Simulation summary

## InMgF3 [#221]
DFT-r2SCAN results
formation energy: -2.96 eV per atom